First-principles data

Crystal & Space group & Case & Functional & Result & experimental value \\
\hline
MnTcF6 & Fm-3m & - & r2SCAN+U & lead of parallel spins with both orders on one structure -3.5 meV per magnetic atom; change of the lead of parallel spins for each 1% more volume 0.62 meV per magnetic atom; size of the moments with parallel spins over that in the opposed order 1.01; excess volume of parallel spins over the opposed order 0.19 % & - \\
TlAgSe & P63/mmc & - & r2SCAN & density 8.18 g/cm³; energy above competing phases 5 meV/atom; cohesive energy 2.80 eV/atom; states at Fermi level 0.00 per eV per atom & TlAgSe (TiNiSi type, Pnma): density 8.93 g/cm³ (X-ray diffraction) \\
K2Na2Zn2PbGe & Pmmn & - & r2SCAN with spin-orbit coupling & spin splitting at the valence edge in r2SCAN 0.000 meV; Rashba coefficient of the valence edge in r2SCAN 0.00 eV Å; spin splitting at the conduction edge in r2SCAN 0.000 meV; Rashba coefficient of the conduction edge in r2SCAN 0.00 eV Å; valley splitting of the valence edge in r2SCAN 0.000 meV & - \\
La2PCl2 & P-3m1, No. 164 & - & r2SCAN+rVV10 & formation energy -2.3 eV/atom & - \\
IrNbSi & F-43m, No. 216 & - & r2SCAN+rVV10 & theoretical band gap 0.7 eV & - \\
FeOCl-type TiNBr & - & - & vdW-DF3-opt2 & density 4.32 g/cm³; energy above competing phases -32 meV/atom & - \\
LuMn2Te5 & P4/nmm & transition: Néel & PBE+U linear response & Curie-Weiss temperature by linear response -1161 K; magnon bandwidth by linear response 79 meV; magnon speed by linear response 24.5 km/s & - \\
Ge2V3O10 & P4_2/mnm, No. 136 & - & r2SCAN+U & largest atomic moment 0.84 μB; magnetisation 0.00 T; lead of parallel spins over the best other order -3 meV per magnetic atom & - \\
NH2S3Cl4 & P1, No. 1 & - & r2SCAN+D4 & density 1.90 g/cm³ & - \\
CsCuCrSe3 & Cmcm & - & a learned potential, which relaxed it where DFT didn't & volume, as a learned potential alone relaxes it 24.14 Å³ per atom; formation energy, as a learned potential alone relaxes it -0.742 eV per atom; energy above rivals, as a learned potential alone relaxes it 57 meV per atom & - \\
CrNaRb2F5 & P4/mmm, No. 123 & - & r2SCAN+U & volume 17 Å³/atom & - \\
CuMnBr4 & P-42c & - & r2SCAN+rVV10 & theoretical least direct gap 0.12 eV & - \\